Computed values

Ca<sub>6</sub>Mg<sub>3</sub>AgAu<sub>2</sub> (space group Cmmm) / r2SCAN / volume per atom: 27.4 Å³/atom
ScInAl<sub>2</sub>N<sub>4</sub> (space group P-4m2), under biaxial strain of +0.8% in the (001) plane / vdW-DF-cx / volume per atom: 12.8 Å³/atom
LaRu<sub>2</sub>In<sub>2</sub>C (space group P4/mmm) / r2SCAN / volume per atom: 18.4 Å³/atom
Al<sub>2</sub>LaInSi (space group I4mm) / r2SCAN / volume per atom: 21.8 Å³/atom